Calculated properties

(10-10)-oriented InMgCa surface (space group No. 189), 13.8 Å thick; r²SCAN; work function 3.2 eV
(110)-oriented GaRuMg surface (space group No. 107), 13.5 Å thick; HSE06; work function 4.2 eV
(11-20)-oriented PtSrBa surface (space group No. 156), 8.8 Å thick; r2SCAN+D3(BJ); work function 2.5 eV
Fe₈N, slab model of the (101) surface, approximately 8 Å thick, with Al on the outermost Fe sites; optPBE-vdW; work function 4.8 eV
(0001)-oriented Rh₃Ru₄ surface (space group No. 176), 6.4 Å thick; LDA; work function 5.3 eV
SnTaTi, slab model of the (001) surface, approximately 7 Å thick, with Sb on the outermost Sn sites; LDA; work function 3.5 eV
(010)-oriented Mo₃Ti surface (space group No. 71), 4.4 Å thick; BEEF-vdW; work function 4.5 eV
SnCo₃Nb₂, slab model of the (10-10) surface, ≈9-Å-thick layer with the outermost Co substituted by Rh, indices in the ordered crystal's lattice basis; BEEF-vdW; work function 4.5 eV
(10-10)-oriented NiPd₅ surface (space group No. 155), 6.7 Å thick; r²SCAN; work function 4.6 eV
Sc6IrAg5 (space group Cmmm), (010) surface, 21.4 Å film; r²SCAN; work function 3.7 eV
(100)-oriented CuBa₂O₃ surface (space group No. 71), 3.8 Å thick; MS-PBEl (remark: doubtful); work function 1.5 eV
Sc6FeZn5 (space group Immm), (001) surface, 6.9 Å film; r²SCAN; work function 3.8 eV
SrAu2AgAl2, (11-20) film, about 9 Å thick, with Mg for the outermost Ag; PBEsol; work function 3.9 eV
Sc4Pd2NiZn (space group R-3m), (11-20) surface, 6.9 Å film; HSE03; work function 3.5 eV
TiNi2Al5, (100) film, about 8 Å thick (on the ordered crystal's own axes), with Pt for the outermost Al; r²SCAN; work function 4.7 eV
(001)-oriented GaMnGe surface (space group No. 139), 23.0 Å thick; HSE06 (remark: doubtful); work function 4.9 eV